GW (G₀W₀@PBE) run on monoclinic GeO₆Si₂ (space group C2) finished: computed direct gap Eg,dir = 7.902 eV
vdW-DF-cx run on cubic perovskite CaO₃Ti finished: computed direct gap Eg,dir = 2.370 eV; vs measured: CaO3Ti (orthorhombic perovskite, Pnma): smallest direct gap = 3.5 eV (Gamma-Gamma, approximate)
RPBE run on orthorhombic HfO₅W (space group Pmn2₁), -1.5% [100] uniaxial strain finished: computed direct gap Eg,dir = 1.063 eV
PBE+SOC run on Ge₃Se₄Sn, sheet, under an in-plane biaxial strain of +1.6% finished: computed direct gap Eg,dir = 1.224 eV